{"compound": "BaAg2Al", "space_group": "R-3m", "method": "PET-MAD-S 1.6 (machine-learned potential)", "volume [Å³/atom]": 27.3}